First-principles data

Within DFT-HSE06, AlBa$_{2}$O$_{6}$Ta in Fm$\bar{3}$m is found to have a calculated least direct gap of 5.17 eV and a calculated band gap with spin-orbit coupling of 5.07 eV. Within PBEsol against the same mixture relaxed again, chalcopyrite AuInTe$_{2}$ (compare: mixture) is found to have an energy in PBEsol above the mixture of its competing phases of 12 meV per atom. The (1-10) surface of Sr16Bi7PdPtSc7O48 in P-1 was studied in DFT-r2SCAN, where its surface energy equals 1.15 J/m². Within RPBE, LaRu$_{2}$Si in Cmcm is found to have an adsorption energy of H by RPBE of -0.53 eV, an adsorption energy of NH2 by RPBE of -0.72 eV and an adsorption energy of H less that of NH2 by RPBE of 0.19 eV. GeP$_{32}$Si$_{8}$Sn$_{8}$Zn$_{15}$ in P$\bar{4}$ was studied in r²SCANh, where its volume equals 20.8 Å³ per atom. Sr8Ti7SiO24 in Pm-3m was studied in DFT-r2SCAN, where its magnetic moment equals 0.00 μB per atom. Within r²SCAN+rVV10, Ag$_{10}$Te in Cmcm is found to have an elongation of the equilibrium shape of 1.02, a flatness of the equilibrium shape of 2.37, a share of the equilibrium shape on its main form of face of 54 %, a mean surface energy of the equilibrium shape of 0.73 J/m², a formation energy of a 5 nm particle of 0.119 eV per atom and a sphericity of the equilibrium shape of 0.80. Within r²SCAN+D4, BS in P-62c is found to have a magnetic moment of 0.00 μB per atom.